Calculated properties

Compound, Symmetry, System, Method, Remark, Result
Hf2MoZn2, Cmmm, "Ti substituting for Mo, 1 in 7", PET-OMat-S (machine-learned potential), -, substitutional energy -0.03 eV
(11-20) trigonal Ba2CdZnO2S2 surface, P3m1, 4.1 Å thick layer, r2SCAN+rVV10, -, electron affinity χ 1.66 eV
HfTiSnS6, Cm, "sheet, 2 layers", HISS, doubtful, electron affinity χ 5.58 eV
trigonal Hf2ZrC2N, P3m1, "niobium-for-hafnium substitution (Nb_Hf) (next to 3 C and 3 N), sublattice concentration 1/8", r2SCAN meta-GGA, -, a-axis lattice constant 3.264 Å; lattice parameter c 7.993 Å; ⟨d⟩ from the doped site to its 6 NNs 2.274 Å; relative variation of the volume per atom -0.797 %